Computed values

Compound, Symmetry, System, experimental value, Theory, Result
rhombohedral lead titanium tungsten oxide Pb3Ti3WO12, "R3, no. 146", -, -, CHGNet 0.3.0 (machine-learned potential), lowest zone-centre optic mode frequency (negative when imaginary) 39.98 cm-1
rhombohedral Pt3CoAl4 intermetallic, "R3, no. 146", -, -, PET-OMat-S (machine-learned potential), lowest zone-centre optic mode frequency (negative when imaginary) 92.58 cm-1
cubic cesium tin fluoride Cs2SnF6, "Fm-3m, no. 225", -, -, PET-MAD-S 1.6 (machine-learned potential), lowest zone-centre optic mode frequency (negative when imaginary) 68.54 cm-1
orthorhombic ruthenium cobalt boride RuCoB, "Fmmm, no. 69", -, -, PET-OMat-S (machine-learned potential), lowest zone-centre optic mode frequency (negative when imaginary) 74.92 cm-1
tetragonal tungsten molybdenum oxide WMoO6, "P4mm, no. 99", -1% biaxial strain in the (001) plane, -, PBE, lowest zone-centre optic mode frequency (negative when imaginary) -360.8 cm-1
tetragonal TiCu intermetallic, "P4/nmm, no. 129", -3% biaxial strain in the (001) plane, -, LDA, lowest zone-centre optic mode frequency (negative when imaginary) 198.3 cm-1
tetragonal In2PAs, "P-4m2, no. 115", -1% uniaxial strain along [001], -, SevenNet-l3i5+D3(BJ) (machine-learned potential), lowest zone-centre optic mode frequency (negative when imaginary) 56.90 cm-1
rhombohedral GeSi7, "R3, no. 146", -, -, CHGNet 0.3.0 (machine-learned potential), lowest zone-centre optic mode frequency (negative when imaginary) 93.13 cm-1
trigonal indium gallium aluminum antimonide InGaAlSb3, "P3m1, no. 156", -, -, PET-OMat-S (machine-learned potential), lowest zone-centre optic mode frequency (negative when imaginary) 33.06 cm-1
wurtzite ZnTe, -, -, -, Stillinger-Weber (force field), lowest zone-centre optic mode frequency (negative when imaginary) 58.59 cm-1
tetragonal In5PAs4, "I-4, no. 82", "+2% biaxial strain in the (001) plane, other dimensions held", -, GFN1-xTB (tight binding), lowest zone-centre optic mode frequency (negative when imaginary) 46.55 cm-1
α-quartz SiO2, P3221, +3% biaxial strain in the (0001) plane, "unstrained SiO2 (quartz (amethyst), P3121): size of the birefringence 0.009 (single crystal); unstrained SiO2 (quartz, P3121): refractive index 1.5 (rounded); unstrained SiO2 (α-quartz, P3121): electronic permittivity 2.4", PBE, lowest zone-centre optic mode frequency (negative when imaginary) 33.70 cm-1; direction-averaged optical dielectric constant 2.356; directionally averaged long-wavelength refractive index 1.535; birefringence (n_e − n_o) -0.003